Li10Rh2H7 [P4/mmm] was studied in r2SCAN meta-GGA, where its atomic volume equals 9.9 Å3/atom.
Within r2SCAN meta-GGA, ZnScNb2N5 [Pnma] is found to have a calculated Eg (direct) of 1.11 eV.